First-principles data

formula  symmetry  case  method  result
NaLaNb2O6  No. 123  -  DFT-PBEsol  density of states within about 0.2 eV of the Fermi level 0.275 states/eV per atom
Cd2LaNi  Cmcm  +1.5% uniaxial strain along [010], other dimensions held  DFT-PBEsol  density of states within about 0.2 eV of the Fermi level 0.491 states/eV per atom; energy relative to the unstrained cell 1.597 meV/atom; uniaxial stress, positive in tension 1.891 GPa